{"compound": "Na2IrCuH6", "space_group": "P-3m1", "method": "r2SCAN shifted to the HSE06 gap", "calculated onset above band gap [eV]": 0.36, "onset of direct absorption at 10 per μm [eV]": 3.51, "direct absorption at 589 nm [per μm]": 0.00, "efficiency of an ideal solar cell 0.5 μm thick by direct absorption [%]": 4.8}
{"compound": "TiVI6", "space_group": "P-31m", "method": "r2SCAN+U+rVV10 shifted to the HSE06 gap", "calculated onset above band gap [eV]": 0.08, "onset of direct absorption at 10 per μm [eV]": 1.42, "direct absorption at 589 nm [per μm]": 11, "efficiency of an ideal solar cell 0.5 μm thick by direct absorption [%]": 30.7}
{"compound": "Na4SrSi2Te6", "space_group": "C2", "method": "r2SCAN+rVV10 shifted to the HSE06 gap", "calculated onset above band gap [eV]": 0.35, "onset of direct absorption at 10 per μm [eV]": 3.26, "direct absorption at 589 nm [per μm]": 0.00, "efficiency of an ideal solar cell 0.5 μm thick by direct absorption [%]": 4.7}
{"compound": "Ca2Rh3O8", "space_group": "C2/m", "method": "r2SCAN shifted to the HSE06 gap", "calculated onset above band gap [eV]": 0.01, "onset of direct absorption at 10 per μm [eV]": 1.61, "direct absorption at 589 nm [per μm]": 45, "efficiency of an ideal solar cell 0.5 μm thick by direct absorption [%]": 30.5}